DFT results

crystal & system & method & remark & E$_{seg}$ relative to the same defect in bulk MgO (negative = bound) [eV] \\
\hline
diffusion of the O self-interstitial along the Σ13 (510)[001] symmetric tilt grain boundary in rock-salt MgO & charge 0 & DD-PBE0 & the same calculation in r2SCAN missed its lab check; not relaxed in its magnetic state & -2.18 \\